Simulation summary

At the r2SCAN level, Mg3Zn4 (space group P63/m) shows an interband ε_2 at 3 eV of 6.9 and an interband ε_2 at 5 eV of 1.2.
According to r2SCAN, Mg4Au5Ga (space group P4/mmm) has an interband ε_2 at 3 eV of 3.5 and an interband ε_2 at 5 eV of 3.1.
According to r2SCAN, TiTa2Nb (space group F-43m) has an interband ε_2 at 0.5 eV of 53, an interband ε_2 at 0.75 eV of 41, an interband ε_2 at 1 eV of 23, an interband ε_2 at 1.25 eV of 17, an interband ε_2 at 1.5 eV of 12 and an interband ε_2 at 2 eV of 11.
According to r2SCAN, Ni20Zn3P6 (space group Fm-3m) has an interband ε_2 at 0.5 eV of 89, an interband ε_2 at 0.75 eV of 56, an interband ε_2 at 1 eV of 45, an interband ε_2 at 1.25 eV of 32, an interband ε_2 at 1.5 eV of 29 and an interband ε_2 at 2 eV of 15.